| Crystal | Symmetry | Theory | Remark | ΔH_f [eV atom⁻¹] |
|---|---|---|---|---|
| Ba2MgAs2 | No. 72 | WC | doubtful: it includes the strain energy of another functional's geometry | -1.14 |
| Sc6Sn2N | No. 164 | r²SCAN | - | -0.93 |